harmonic transition-state theory on optB88-vdW//rev-vdW-DF2 gives the reaction Rh(C2H4)(Cp)* → Rh(C2H4)* + (Cp)* on Rh(211) (remark: the same calculation in rev-vdW-DF2 missed its lab check on barriers; an adsorbate's ring lies on the surface, and has nearly left its metal; no saddle, as the path falls straight to the products) a log10(kf/s⁻¹) at 200 °C of 12.5, a log10(kf/s⁻¹) at 300 °C of 12.6 and a log10(kf/s⁻¹) at 400 °C of 12.6.
harmonic transition-state theory on r²SCAN+rVV10//rev-vdW-DF2 predicts that the reaction Ru(Me-amd)2(CO)2* → Ru(Me-amd)(CO)2* + Me-amd* on Ru(0001) precovered with 4.4 C2H5 per nm² (1.59 nm² cell, Me-amd: N,N'-dimethylacetamidinate) (remark: the same calculation in rev-vdW-DF2 missed its lab check on clean surfaces' barriers; the layer rearranges into a higher form than its reference, and a lower one may exist; the search may have missed a lower arrangement of the layer; DFT didn't follow the whole path; may be too fast, as any rise to the separated fragments isn't counted) has a log10(kf/s⁻¹) at 200 °C of 9.2, a log10(kf/s⁻¹) at 300 °C of 10.0, a log10(kf/s⁻¹) at 400 °C of 10.5 and a common logarithm of the reaction probability per surface collision from the gas phase at 300 °C, layer blocking not included of 0.0.
harmonic transition-state theory on rev-vdW-DF2 gives *CoCl2 + *SiH3 → *CoCl + *SiH3Cl on the mixed Co/Si-terminated CoSi2(110) surface (remark: this method missed its lab check on barriers; further bonds break past the saddle) a log10(kf/s⁻¹) at 200 °C, per site at unit coverages of 2.0, a log10(kf/s⁻¹) at 300 °C, per site at unit coverages of 3.9, a log10(kf/s⁻¹) at 400 °C, per site at unit coverages of 5.3 and a log10 of the site-normalized backward rate constant in s⁻¹ at unit coverages, 300 °C of 2.8.
harmonic transition-state theory on RPBE//rev-vdW-DF2 gives the reaction Ir(hfac)(CO)2* + O* → Ir(CF3C(O)CC(CF3)O)(CO)2* + OH* on Ir(211) precovered with 5.5 O per nm² (1.82 nm² cell, hfac: hexafluoroacetylacetonate) (remark: the layer rearranges into a higher form than its reference, and a lower one may exist; the search may have missed a lower arrangement of the layer; may be too fast, as any rise to the separated fragments isn't counted) a log10(kf/s⁻¹) at 200 °C, per site at unit coverages of 6.6, a log10(kf/s⁻¹) at 300 °C, per site at unit coverages of 7.7 and a log10(kf/s⁻¹) at 400 °C, per site at unit coverages of 8.6.
harmonic transition-state theory on optB88-vdW//rev-vdW-DF2 gives the reaction Al(Cp)* → Al* + (Cp)* on Al-terminated Ni2Al3(10-11) (remark: the same calculation in rev-vdW-DF2 missed its lab check on barriers) a log10(kf/s⁻¹) at 200 °C of 10.0, a log10(kf/s⁻¹) at 300 °C of 10.4, a log10(kf/s⁻¹) at 400 °C of 10.6, a log10 of the site-normalized backward rate constant in s⁻¹ at unit coverages, 300 °C of 4.3 and a log10 of the reactive sticking coefficient at 300 °C of 0.0.
harmonic transition-state theory on r²SCAN+rVV10//rev-vdW-DF2 predicts that the surface reaction Al(N(CH3)2)2Cl(ads) → Al(N(CH3)2)Cl(ads) + N(CH3)2(ads) on NiAl(100) with Al termination (remark: the same calculation in rev-vdW-DF2 missed its lab check on barriers) has a log10(kf/s⁻¹) at 200 °C of 4.0, a log10(kf/s⁻¹) at 300 °C of 5.7, a log10(kf/s⁻¹) at 400 °C of 6.9, a log10 of the site-normalized backward rate constant in s⁻¹ at unit coverages, 300 °C of 5.3 and a log10 of the reactive sticking coefficient at 300 °C of 0.0.
harmonic transition-state theory on r²SCAN+rVV10//rev-vdW-DF2 predicts that the reaction Mo(CH2CHCH2)Cp(CO)2* + H* → MoCp(CO)2* + CH3CHCH2* on Mo(111) (remark: the same calculation in rev-vdW-DF2 missed its lab check on barriers; the saddle is only one stage's, and another may be higher; the barrier may be far too high, as the path may not begin at the reactant's lowest pose; DFT didn't follow the whole path) has a log10(kf/s⁻¹) at 200 °C, per site at unit coverages of -2.9, a log10(kf/s⁻¹) at 300 °C, per site at unit coverages of 0.0, a log10(kf/s⁻¹) at 400 °C, per site at unit coverages of 2.0 and a log10 of the site-normalized backward rate constant in s⁻¹ at unit coverages, 300 °C of -3.0.
harmonic transition-state theory on r²SCAN+rVV10//rev-vdW-DF2 gives the reaction Ni(EtCp)2* → Ni(cyclo[C(CHCH3)CHCHCHCH])(EtCp)* + H* on Ni/Si-terminated NiSi(111) precovered with 3.9 I per nm² (surface cell area 1.54 nm²) (remark: the same calculation in rev-vdW-DF2 missed its lab check on clean surfaces' barriers; the layer rearranges into a higher form than its reference, and a lower one may exist; may be too fast, as any rise to the separated fragments isn't counted) a log10(kf/s⁻¹) at 200 °C of 3.7, a log10(kf/s⁻¹) at 300 °C of 5.3 and a log10(kf/s⁻¹) at 400 °C of 6.5.
harmonic transition-state theory on r²SCAN+rVV10//rev-vdW-DF2 predicts that the reaction ZrBr* + H* → Zr* + HBr* on Al-terminated D023-ZrAl3(110) (remark: the same calculation in rev-vdW-DF2 missed its lab check on barriers; a lower minimum lies just before the saddle) has a log10(kf/s⁻¹) at 200 °C, per site at unit coverages of -16.0, a log10(kf/s⁻¹) at 300 °C, per site at unit coverages of -10.9 and a log10(kf/s⁻¹) at 400 °C, per site at unit coverages of -7.2.
harmonic transition-state theory on rev-vdW-DF2 gives the reaction Ta(CH3O)2(NH2)* → Ta(CH3O)2(NH)* + H* on N-terminated ε-TaN(10-11) (remark: this method missed its lab check on barriers; the barrier may be too low, as DFT didn't follow the whole path) a log10(kf/s⁻¹) at 200 °C of 9.3, a log10(kf/s⁻¹) at 300 °C of 10.1, a log10(kf/s⁻¹) at 400 °C of 10.7 and a log10 of the site-normalized backward rate constant in s⁻¹ at unit coverages, 300 °C of -4.3.
harmonic transition-state theory on rev-vdW-DF2 predicts that the reaction TiF4* → TiF3* + F* on Si-terminated C54-TiSi2(111) precovered with 10.3 Cl per nm² (1.36 nm² cell) (remark: this method missed its lab check on clean surfaces' barriers; the surface itself rearranges; the layer rearranges into a lower form than its reference; counts from the reactant's rearranged layer; the top may be too high, as its layer is in a higher form than the reactant's; may include a further rebuilding of the surface; a lower path, on which other bonds change too, may exist; only an estimate, as no saddle converged; may be too fast, as any rise to the separated fragments isn't counted) has a log10(kf/s⁻¹) at 200 °C of -15.2, a log10(kf/s⁻¹) at 300 °C of -10.6 and a log10(kf/s⁻¹) at 400 °C of -7.3.
harmonic transition-state theory on optB88-vdW//rev-vdW-DF2 predicts that the reaction Nb(CH3)3Cl2* → Nb(CH3)2Cl2* + CH3* on Si-terminated NbSi2(10-12) precovered with 9.8 H per nm² (1.53 nm² cell) (remark: the same calculation in rev-vdW-DF2 missed its lab check on clean surfaces' barriers; the layer rearranges into a higher form than its reference, and a lower one may exist; may be too fast, as any rise to the separated fragments isn't counted) has a log10(kf/s⁻¹) at 200 °C of 11.3, a log10(kf/s⁻¹) at 300 °C of 11.7, a log10(kf/s⁻¹) at 400 °C of 11.9 and a common logarithm of the reaction probability per surface collision from the gas phase at 300 °C, layer blocking not included of -2.2.
harmonic transition-state theory on optB88-vdW//rev-vdW-DF2 predicts that Si2H6* → SiH3SiH2* + H* on Cl-precovered, Si-terminated TaSi2(10-12) (9.2 Cl/nm²) (surface cell area 1.53 nm²) (remark: the same calculation in rev-vdW-DF2 missed its lab check on clean surfaces' barriers; the surface itself rearranges; the layer rearranges into a lower form than its reference; it may split as it lands; the layer has a lower arrangement that the search missed; counts from the reactant's rearranged layer; the top may be too high, as its layer is in a higher form than the reactant's; may include a further rebuilding of the surface; the layer is metastable; no saddle was found on the path) has a log10(kf/s⁻¹) at 200 °C of -9.1, a log10(kf/s⁻¹) at 300 °C of -5.7 and a log10(kf/s⁻¹) at 400 °C of -3.3.
harmonic transition-state theory on r²SCAN+rVV10//rev-vdW-DF2 gives the reaction Al(CH3)* → Al* + CH3* on Al/Cu-terminated θ-CuAl2(101) (remark: the same calculation in rev-vdW-DF2 missed its lab check on barriers) a log10(kf/s⁻¹) at 200 °C of 2.2, a log10(kf/s⁻¹) at 300 °C of 3.8, a log10(kf/s⁻¹) at 400 °C of 5.0 and a log10 of the site-normalized backward rate constant in s⁻¹ at unit coverages, 300 °C of 4.3.
harmonic transition-state theory on r²SCAN+rVV10//rev-vdW-DF2 predicts that CH3CHCH3* → CH3CHCH2* + H* on Si/Ti-terminated Ti5Si3(0001) (remark: the same calculation in rev-vdW-DF2 missed its lab check on barriers; run without spin, with rev-vdW-DF2's change with spin added; the program warned about an electronic state; the barrier may be too low, as DFT didn't follow the whole path) has a log10(kf/s⁻¹) at 200 °C of 5.0, a log10(kf/s⁻¹) at 300 °C of 6.4, a log10(kf/s⁻¹) at 400 °C of 7.3 and a log10 of the site-normalized backward rate constant in s⁻¹ at unit coverages, 300 °C of -2.3.
harmonic transition-state theory on RPBE//rev-vdW-DF2 gives *Al(C2H5)3 + *RuCl2(CO)3 → *Al(C2H5)3Cl + *RuCl(CO)3 on the mixed Al/Ru-terminated RuAl(110) surface (remark: the barrier may be too low, as DFT didn't follow the whole path) a log10(kf/s⁻¹) at 200 °C, per site at unit coverages of 2.3, a log10(kf/s⁻¹) at 300 °C, per site at unit coverages of 4.1 and a log10(kf/s⁻¹) at 400 °C, per site at unit coverages of 5.4.